Computed values

Calculations on Er on a lattice site (ErSi) in diamond cubic elemental silicon (Fd-3m) (q = -1, with off-site relaxation of the erbium atom) with PBEsol (remark: from a small supercell, whose images affect the defect strongly; rough, as it relaxed to another structure than r2SCAN's; that move may be an artifact of one k-point; rough, as its distortion may be an artifact of one k-point) yield a minimum principal value of the onsite force-constant tensor Φii of the erbium atom of 4.2 eV/Å², an on-site force constant of Er along the intermediate principal axis of 5.8 eV/Å² and an on-site spring constant k_max of erbium in the direction of greatest stiffness of 11.2 eV/Å². With r2SCAN, we obtain for Er incorporated on the Al sublattice (ErAl) in wurtzite aluminium nitride (charge state q = 0) a minimum principal value of the onsite force-constant tensor Φii of the erbium atom of 21.5 eV/Å², an on-site force constant of Er along the intermediate principal axis of 26.5 eV/Å² and an on-site spring constant k_max of erbium in the direction of greatest stiffness of 26.5 eV/Å². With HSE06, we obtain for Er incorporated on the Ga sublattice (ErGa) in IGZO (ZnInGaO4) (R3m) (modeled as ordered, uncharged defect) a minimum principal value of the onsite force-constant tensor Φii of the erbium atom of 19.5 eV/Å², an on-site force constant of Er along the intermediate principal axis of 24.0 eV/Å² and an on-site spring constant k_max of erbium in the direction of greatest stiffness of 24.0 eV/Å². Calculations on Er on C's site in 3C-SiC (F-43m) (charge +3, Er relaxed off the site, like an interstitial beside a vacancy) with r2SCAN yield a minimum principal value of the onsite force-constant tensor Φii of the erbium atom of 7.5 eV/Å², an on-site force constant of Er along the intermediate principal axis of 18.1 eV/Å² and an on-site spring constant k_max of erbium in the direction of greatest stiffness of 31.4 eV/Å². Calculations on Er incorporated on the Si sublattice (ErSi) in zinc blende GeSi (F-43m) (ordered supercell, defect charge -1, Er displaced from the lattice site after relaxation) with r2SCAN (remark: rough, as an atom is too loosely held to be harmonic) yield a minimum principal value of the onsite force-constant tensor Φii of the erbium atom of 5.5 eV/Å², an on-site force constant of Er along the intermediate principal axis of 5.5 eV/Å² and an on-site spring constant k_max of erbium in the direction of greatest stiffness of 10.9 eV/Å². With r2SCAN, we obtain for Er incorporated on the Si sublattice (ErSi) in β-trisilicon tetranitride (in the q = -1 charge state) a minimum principal value of the onsite force-constant tensor Φii of the erbium atom of 22.4 eV/Å², an on-site force constant of Er along the intermediate principal axis of 27.3 eV/Å² and an on-site spring constant k_max of erbium in the direction of greatest stiffness of 33.7 eV/Å². Calculations on Er on In's site in zinc-blende InP (F-43m) (neutral) with HSE06 yield an Er self-force constant (same in all directions) of 10.4 eV/Å². With HSE06, we obtain for Er incorporated on the Ga sublattice (ErGa) in beta-gallium sesquioxide (uncharged, at the octahedral gallium position) a minimum principal value of the onsite force-constant tensor Φii of the erbium atom of 14.9 eV/Å², an on-site force constant of Er along the intermediate principal axis of 20.8 eV/Å² and an on-site spring constant k_max of erbium in the direction of greatest stiffness of 24.0 eV/Å².